crystal & symmetry & system & functional & remark & largest spin moment on one atom [μB] & lab value \\
\hline
EuCO₃ & R3m & at 3 gigapascals & DFT-PBE & - & 6.651 & - \\
K₄Zr₃V₂O₁₂ & P3̄m1 & - & DFT-r2SCAN & - & 1.130 & - \\
MnH₂O₂ & P3̄m1 & at the lattice parameters of MgH₂O₂ & revTPSS & - & 4.453 & unstrained MnH2O2 (trigonal, P-3m1): ordered moment = 4.9 μB (for Mn, 4.2 K) \\
TiHf₂NbO₈ & Pmmm & - & DFT (LDA) & doubtful: the smearing may have much effect on the result & 0.000 & - \\